| Formula | Symmetry | Case | Theory | Remark | Result | experiment |
|---|---|---|---|---|---|---|
| reaction RuCp2* → Ru(cyclo[CCHCHCHCH])(Cp)* + H* on Ru(0001) | - | - | harmonic transition-state theory on optB88-vdW//rev-vdW-DF2 | the same calculation in rev-vdW-DF2 missed its lab check on barriers | log10 of the forward rate constant in s⁻¹ at 200 °C 10.6; log10 of the forward rate constant in s⁻¹ at 300 °C 11.0; log10 of the forward rate constant in s⁻¹ at 400 °C 11.3; log10 of the reverse rate constant in s⁻¹ at 300 °C, per site at unit coverages -10.3; log10 of the reactive sticking coefficient at 300 °C 0.0 | - |
| NH2/NH-terminated amorphous Si3N4 (4.3 NH2/nm², 4.3 NH/nm²) | - | reaction N-H* + Mo(NtBu)2(NMe2)2 → N-Mo(NtBu)2(NMe2)* + HNMe2 (Mo(NtBu)2(NMe2)2 = bis(tert-butylimido)bis(dimethylamido)molybdenum) at a full inhibitor layer of acetylacetone (enol) (bound by Hacac + NH2* → C5H7O2* + NH3; 3.4 per nm²), 10 Pa gas pressure, 1.16 nm² cell | transition-state theory on optB88-vdW//r²SCAN+rVV10 | not checked against measurements; crowded by its periodic images; from a constrained structure, not a true saddle; its edge-sharing tetrahedra may be unusually reactive; one patch of a glass that a learned potential made; the slab has a lower form; with estimated vibrations | decadic logarithm of the rate coefficient in s⁻¹ for reaction out of the adsorbed state at 250 °C -61.5 | - |
| Si(001)-(2×1) with no spectator adsorbates around the reaction site | - | reaction CH3* + H* → CH4(g) (recombinative desorption) at neighbouring atoms of two dimers in one row (Si-CH3 and Si-H), surface cell area 2.36 nm² | r²SCAN+rVV10 | - | ZPVE correction to the activation barrier -0.12 eV; ΔE_ZPE of the reaction, with the products at infinite separation -0.01 eV | - |
| CHCHC(O)CHCHC/Mo(110) adsorption system | - | - | RPBE//rev-vdW-DF2 | the same calculation in rev-vdW-DF2 missed its lab check | formation energy relative to CH4(g), H2O(g) and H2(g) 6.31 eV | - |
| F_O in amorphous In-Ga oxide (In:Ga = 2:1) | - | oxygen site, original nearest neighbors: Ga 1.84 Å, In 2.11 Å, In 2.20 Å | DD-PBE0 | a learned potential made the glass; not checked against measurements; one site in one model | reaction energy Er for occupying the vacant O site from ½F2 (charge state going from 0 to +1, electron chemical potential at the CBM, negative if downhill) -4.49 eV; reaction energy Er for occupying the vacant O site from ½F2 (charge state going from +2 to +1, electron chemical potential at the CBM, negative if downhill) -3.70 eV | - |
| amorphous InGaZnO4 | - | O atom (bonded to 2 In and 2 Ga; 2.96 Å from the defect) at an O vacancy holding two H (charge 0; as two H on metals; the missing O was bonded to 2 In and 1 Zn; nearest metals In at 2.0 Å, In at 2.4 Å, Zn at 3.2 Å, Ga at 3.3 Å and Ga at 3.6 Å) | HSE06 on r²SCAN geometries | such values missed their lab check; a learned potential made the glass | C_Q(¹⁷O) -1.70 MHz | - |
| SiGe:B (F-43m, N_B = 2.2×10²⁰ cm⁻³, 0.926% of Si sites) | - | ordered alloy, periodic dopants in charge state q = 0, undoped lattice parameters from r2SCAN | r2SCAN | not checked against measurements | direction-averaged linear strain of the lattice at zero stress -0.125 %; lattice strain Δa/a0 normalised by the number of dopant atoms per unit volume -5.74 Å3; calculated strain-induced band-gap shift (dopant lattice strain only) -0.006 eV | - |
| an O vacancy near the interface of amorphous HfO2 on amorphous In3GaZn2O8 | - | 2.5 Å into the amorphous In3GaZn2O8 from interface 1, at a site bonded to 3 In + 1 Zn | HSE06 | one site in one model; a metastable level; the glass itself may hold the carrier; this method missed its lab check | +1/0 CTL referenced to the VBM of amorphous In3GaZn2O8 2.13 eV; E_CBM(a-In3GaZn2O8) − ε(+1/0) 0.13 eV; +1/0 CTL referenced to the VBM of amorphous HfO2 2.45 eV; E_CBM(a-HfO2) − ε(+1/0) 3.11 eV | - |
| gaseous Rh(MeCp)2⁻ | - | triplet, anion of: bis(methylcyclopentadienyl)rhodium | ωB97M-V//ωB97X-D3(BJ) | a ground state's spin is unsure | E(singlet) − E(triplet) 0.18 eV | - |
| clean copper (111) surface | - | reaction RuCp2 → C10H9Ru* + H* (by C-H scission; RuCp2 = bis(cyclopentadienyl)ruthenium) at a full inhibitor layer of butanethiol (bound by BuSH → C4H9S* + ½ H2; 6.1 per nm²), less one molecule per cell,, 10 Pa gas pressure, 1.48 nm² cell | transition-state theory on optB88-vdW//r²SCAN+rVV10 | not checked against measurements; with estimated vibrations | activation energy of the reaction from the adsorbed state, from the local Arrhenius slope at 250 °C 2.33 eV; decadic logarithm of the rate coefficient in s⁻¹ for reaction out of the adsorbed state at 250 °C -9.7; log10 of the reverse rate constant in s⁻¹ at 250 °C 8.5; log10 of the reaction probability per impingement at T = 250 °C -22.5 | - |
| gaseous SiBr2 | - | name: dibromosilylene | binary-encounter-Bethe (BEB) theory on Hartree-Fock orbitals with an ωB97M-V threshold | not checked against measurements | total ionisation cross section σ_ion for 10 eV electrons 0.0675 Å²; total ionisation cross section σ_ion for 12 eV electrons 0.644 Å²; total ionisation cross section σ_ion for 15 eV electrons 2.53 Å²; total ionisation cross section σ_ion for 20 eV electrons 5.52 Å²; total ionisation cross section σ_ion for 30 eV electrons 8.95 Å²; total ionisation cross section σ_ion for 50 eV electrons 11.1 Å² | - |
| rutile TiO2 with 1 Ti replaced by In and 1 O by F in a supercell of 8 formula units | - | lowest-energy arrangement identified, zero stress, space group Cm (No. 8) | r²SCAN+rVV10 | not checked against measurements | effective co-ordination number of indium 6; largest deviation of In from its ideal lattice site 0.02 Å; largest deviation of O from its ideal lattice site 0.20 Å; largest deviation of F from its ideal lattice site 0.04 Å | - |
| monoclinic hafnium oxide | - | Rh_i, spin state with total moment 1 μB for defect charge +4 and 0 μB for defect charge +3 | r2SCAN | an unsure charge correction; one charge would lose its carrier to a band; such values missed their lab check | effective vibrational energy ħΩ of the charge +4 state along the +4/+3 configuration coordinate 33 meV; lattice relaxation energy in charge state +3, starting from the relaxed structure of charge state +4 0.69 eV; Huang-Rhys parameter for charge state +3, from the relaxed geometry of charge state +4 15; effective vibrational energy ħΩ of the charge +3 state along the +4/+3 configuration coordinate 35 meV; emission FWHM at 0 K for electron capture in charge state +4 0.47 eV | - |
| gaseous CoCl2(NHMe2) | - | name: dichloro(dimethylamine)cobalt | B2GP-PLYP-D3(BJ)//ωB97X-D3(BJ) | not checked against measurements | vertical ionization energy 9.34 eV; ionization energy (adiabatic) 9.01 eV; vertical first electron affinity 1.51 eV; adiabatic electron affinity for forming the anion as weakly bound fragments 1.68 eV; anion vertical detachment energy (anion consists of loosely bound fragments) 3.12 eV | - |
| atomic F adsorbed on amorphous SiO2 with 2.1 OSiMe3 and 2.1 OH per nm² | - | coverage 0.69 per nm², reacted: on 1 Si, CH3 came loose from the slab, and in the surface 1 Si-C bond opened | RPBE-D3//r²SCAN+rVV10 | not checked against measurements; one small patch, and a learned potential made the glass; the surface is metastable, as it has a lower form; other products may be lower | reactive adsorption energy from the gas (negative if exothermic) -3.05 eV | - |
| otherwise H-covered Si0.75Ge0.25(001)-2×1, strained to the lattice of Si (−1.0%) | - | reaction Si2H6(g) → SiH3* + SiH3* (dissociative adsorption) at the two atoms of one dimer (bare Ge and bare Ge), 2.36 nm² cell | transition-state theory on rev-vdW-DF2//r²SCAN+rVV10 | r2SCAN+rVV10 missed its lab check on barriers; one random arrangement of the alloy | log10(k/s⁻¹) from the adsorbed state at 800 °C 9.8; log10(k/s⁻¹) from the adsorbed state at 1000 °C 10.1 | - |
| isolated W atom on a suspended pristine 1H-MoS2 monolayer | - | at the top of the penetration barrier | r²SCAN+rVV10 | - | energy cost of deforming the sheet 9.36 eV | - |
| amorphous WO3 with 4.1 OH per nm² (a model of tungsten's native oxide) | - | reaction O-[C3H9Si]* + HfCl4 → O-HfCl3* + [C3H9Si]Cl at a full inhibitor layer of (dimethylamino)trimethylsilane (bound by SiMe3(NMe2) + H* → SiC3H9* + C2H7N; 2.7 per nm²), less one molecule per cell,, 1.46 nm² cell, gas at 10 Pa | transition-state theory on r²SCAN+rVV10 | not checked against measurements; one patch of a glass that a learned potential made; with estimated vibrations | log10 of the site-normalized net reaction rate in s⁻¹ at 150 °C, with competing channels neglected -12.5; log10 of the site-normalized net reaction rate in s⁻¹ at 250 °C, with competing channels neglected -10.2; log10 of the site-normalized net reaction rate in s⁻¹ at 350 °C, with competing channels neglected -8.6 | - |
| cubic AlAs (aluminum arsenide) | F-43m | (111) intrinsic stacking fault, short repeat cell | PBEsol on r²SCAN geometries | the same calculation in r2SCAN missed its lab check on alloys | planar fault energy 16.6 mJ/m² | - |
| pristine C54 TiSi2(001) | - | surface Ti atom (bonded to 7 Si, and to O and C of the adsorbate; level with the adsorbate-free surface's top heavy atom; one of 2 alike) beside intact adsorbed W(CO)6, coverage 0.64 × 10¹⁴ cm⁻² | r²SCAN on r²SCAN+rVV10 geometries | the thin slab distorts; the surface is metastable, as it has a lower form; at best metastable, as a reacted form is lower | initial-state Bader charge of Ti (no core hole) 1.47 e; QTAIM charge of Ti in the presence of the core hole, including the hole's charge 1.06 e; peak-to-peak variation of the initial-state titanium 2p3/2 shift among like atoms 0.18 eV | - |
| cubic Ir (iridium) | Fm-3m | (100) surface, assuming the surface does not reconstruct | r²SCAN+rVV10 on rescaled PBEsol geometries | not checked against measurements | work function 5.7 eV | Ir (fcc, Fm-3m): work function = 5.67 eV ((100) face, field emission retarding potential) |
| MgO | Fm-3m | vacancy of Mg, charge 0, spin 1, about D4h symmetry, nucleus: Mg with 6 O at 2.01 to 2.23 Å, 2.23 Å from the atom with the most spin, mean of 2 alike | HSE06 | HSE06, which gave the structure, may spread the hole too far; the isotropic part lacks core polarization | isotropic part of the ²⁵Mg hyperfine tensor 2.80 MHz; ²⁵Mg axial hyperfine parameter b (A∥ = a + 2b) -0.43 MHz | - |
| an O vacancy near the interface of amorphous HfO2 on amorphous SiO2 | - | 1.2 Å into the amorphous HfO2 from interface 1, total charge +1, reaction: H in the O vacancy → the vacancy + H on a nearby anion | HSE06 + transition-state theory with a kT/h prefactor | one path at one site in one model; not checked against measurements | log10 of the ZPE-corrected forward rate constant in s⁻¹ at 125 °C -25.2; log10 of the ZPE-corrected forward rate constant in s⁻¹ at 400 °C -9.4 | - |
| amorphous SiO2 film with Mo(110) top and bottom electrodes and 1.8 × 10¹⁴ cm⁻² of extra oxygen | - | O atom (bonded to 2 Si at 1.62 to 1.72 Å and 1 Mo at 2.42 Å; 2.3 Å into the amorphous SiO2 from the electrode's outer plane) in a stack | PBEsol ΔSCF on r²SCAN geometries | atoms' shifts narrowly missed their lab check; one small model of the interface; the stack has a lower, rebuilt form; the oxide's binding energies are probably too high | O 1s XPS peak position in binding energy (EF = 0, calibrated to one measured peak) 532.37 eV | - |